DFT results

OH-terminated α-cristobalite SiO₂(101) with 4.9 single Si-OH groups per nm², band of the O-H stretch of OH bonded to Hf and Si (one mode per cell) at the reacting site before the step Hf-O-H* + ZnEt2 → Hf-O-ZnEt* + C2H6 (earlier: HfCl4 binds at O-H and loses Cl as HCl, then H2O replaces the grafted group's Cl with OH, releasing HCl (three times)), cell area 1.6 nm² by r2SCAN+rVV10 => mean bond distance of the stretching bonds 0.969 Å, longitudinal Cartesian force constant between the bonded atoms 46.2 eV/Å²